Computed values

The etch step (*Si)3Si• + Cl2(g) → (*Si)3SiCl + Cl(g) (the dangling bond taking Cl from Cl2) on Si(111), with one H on each top Si atom (1.15 nm² cell) was studied in r2SCAN+rVV10 (remark: without the halogen atom's spin-orbit coupling), where its ΔE$_{ZPE}$ of adsorption into the pre-reaction state equals 0.01 eV.

The reaction O-H* + ZrCp(NMe2)3 → O-Zr(C5H5)(NMe2)2* + HNMe2 (first ligand exchange) on hydroxylated α-cristobalite SiO$_2$(101) with 4.9 single silanols per nm² (1.63 nm² supercell) was studied in r2SCAN+rVV10, where its ZPE(adsorbed state before reaction) − ZPE(separated reactants) equals 0.03 eV and its zero-point energy correction to the reaction energy from the separated reactants to the separated products equals 0.03 eV.